When monoclinic MgSn2Se4 [C2/m] is calculated with r2SCAN+rVV10 (remark: without LO-TO splitting), the highest Γ-point phonon frequency is 221 cm^-1. When Cu3PO4 [I-42m] is calculated with DFT (r2SCAN) (remark: has imaginary modes; without LO-TO splitting), the highest Γ-point phonon frequency is 972 cm^-1. We ran r2SCAN+U on CsFeMo2O8 [P-3m1] (remark: has imaginary modes; without LO-TO splitting) and found that its highest Γ-point phonon frequency is 984 cm^-1. We ran DFT (r2SCAN) on Ag6HfF12 [R-3] (remark: without LO-TO splitting) and found that its highest Γ-point phonon frequency is 591 cm^-1. We ran DFT (r2SCAN) on orthorhombic ZnSiO3 [Ibam] (remark: without LO-TO splitting) and found that its highest Γ-point phonon frequency is 1092 cm^-1. We ran r2SCAN+rVV10 on rhombohedral AgSbS3 [R-3] (remark: without LO-TO splitting) and found that its highest Γ-point phonon frequency is 334 cm^-1. When trigonal BaCa2Sb2 [P-3m1] is calculated with r2SCAN+rVV10 (remark: without LO-TO splitting), the highest Γ-point phonon frequency is 189 cm^-1. When rhombohedral Ga3AlO6 [R-3] is calculated with DFT (r2SCAN) (remark: without LO-TO splitting), the highest Γ-point phonon frequency is 741 cm^-1.